* amorphous In-Ga-Zn oxide (In:Ga:Zn = 4:2:3), O atom (bonded to 1 Ga and 3 Zn; 2.72 Å from the defect) at an O vacancy holding one H (charge -1; as H on metal; the missing O was bonded to 2 In and 2 Zn; nearest metals In at 2.1 Å, Zn at 2.2 Å, Zn at 2.3 Å, In at 2.4 Å and In at 2.8 Å): DFT (r2SCAN) (remark: not checked against measurements; a learned potential made the glass; it may ionize in a larger cell; metals trap two of the electrons, and in HSE06 such forms are almost never as stable as charge +1; without the cell's charged background, about 0.2 eV higher per unit of positive charge; with the core hole its sign may differ) O 1s binding energy shift in the initial-state approximation, relative to the O mean in the pristine film 0.27 eV, O 1s binding energy shift without final-state effects, relative to the same atom in the absence of the defect 0.14 eV